DFT results

Measurements on AlYO3 (Pnma) find a bulk modulus of 192 GPa. Within PBEsol, the aluminum yttrium oxide AlYO$_{3}$ (P3m1, trigonal) is found to have an incompressibility of 102 GPa.
Within PBE, YNi2B2C (I4/mmm) is found to have a cell volume per atom of 10.9 Å³ per atom.
Within PBE, Pb2SnTiO6 (P4/mmm) is found to have an electron effective mass m* of 0.74 m_e.
Within MACE-MPA-0 (machine-learned potential), MgSnGe$_{2}$O$_{7}$ (C2, monoclinic) is found to have a cell volume per atom of 12.6 Å³ per atom.
Within r2SCAN+rVV10, ScOH (Fddd, orthorhombic) is found to have a cell volume per atom of 11.1 Å³ per atom.
anti-Ruddlesden-Popper Sr4Sb2O (I4/mmm) (+6.75% shear strain between [100] and [001]) was studied in HSE06@PBE, where its computed minimum direct energy gap equals 1.741 eV.
Within PBEsol, Au$_{2}$AgInSn$_{4}$ intermetallic (Pmn2$_{1}$, orthorhombic) (under an applied pressure of 0.5 GPa) is found to have a cell volume per atom of 23.7 Å³ per atom.
TaNbRu$_{6}$ intermetallic (P4/mmm, tetragonal) was studied in PBEsol, where its density of electronic states g(E) within roughly 0.2 eV on either side of the Fermi level equals 1.136 states/eV per atom.
MgCd2ZnTe4 (P3m1) was studied in PBEsol, where its electron effective mass m* equals 0.10 m_e.
the sodium lithium tantalum oxide NaLiTa$_{2}$O$_{6}$ (R3, rhombohedral) was studied in PBE (remark: doubtful), where its reciprocal of the direction-averaged inverse hole effective mass equals 2.523 m_e.
the tantalum carbide Ta$_{3}$C$_{2}$ (P6$_{3}$/mmc, hexagonal) was studied in PBE, where its lowest zone-center optical phonon frequency (negative if imaginary) equals -69.20 1/cm.
Within EAM (force field), TiMo intermetallic (Cmmm, orthorhombic) (-0.8% [010] uniaxial strain) (remark: doubtful: it relaxed to a cell whose proportions differ from the given one's by over 8%; without LO-TO splitting) is found to have a maximum zone-center phonon frequency (no LO-TO splitting) of 294 1/cm.